vdW-DF-cx predicts that the (100) surface of Cr2Tl (I4/mmm) (4.5 Å film) (remark: doubtful: it includes the strain energy of another functional's geometry) has a surface formation energy of 1.75 J/m^2. RPBE predicts that a neutral Mo-on-Zr antisite (site 1 of 2) in HfZr2MoB8 (Pmmm) (24-atom cell) has an electronic density of states near the Fermi level (within about 0.4 eV) of 0.322 states/eV per atom. PBEsol+D3 gives Al<sub>2</sub>AsP (#160) a calculated largest energy gap near the Fermi level of 1.236 eV and a calculated HOMO-LUMO energy gap ΔE<sub>HL</sub> of 1.236 eV. GGA-PBE predicts that Au-site Ga in AuZr<sub>2</sub> (#139) (1 out of 9) has a ΔE<sub>sub</sub> of 0.49 eV. PET-OMat-S+D3(BJ) (machine-learned potential) predicts that a neutral Ga-on-In antisite in InGa3Se3S (P3m1) (32-atom cell, from the pure elements) has an energy of formation of -0.31 eV. GGA-PBE predicts that BaH<sub>4</sub>Sr (#123) has a cell volume per atom of 18.9 Å³/atom. PBE+D3(BJ) predicts that Ti-site Sn (site 2 of 2) in LiS<sub>6</sub>Ti<sub>3</sub> (#164) (1 out of 9) has a ΔE<sub>sub</sub> of 3.65 eV. DFT-LDA predicts that CuIr(11-20) (#187) (4.0 Å thick film) (remark: doubtful: it includes the strain energy of another functional's geometry) has a surface formation energy of 2.94 J/m^2.